1. [La(HO2)2(H2O)5]+ in water, distorted tricapped trigonal prismatic, singlet, ligand bound by 2 O and 2 OH, protonated at coordinated O ×2; ligand, in any protonation state: peroxide: B3LYP-D4/C-PCM with no outer waters shortest bond length from La to the ligand's O 2.426 Å, longest bond length from La to the ligand's O 2.467 Å, shortest bond length from La to the ligand's OH 2.630 Å, longest bond length from La to the ligand's OH 2.684 Å, shortest bond length from La to water 2.660 Å, longest bond length from La to water 2.760 Å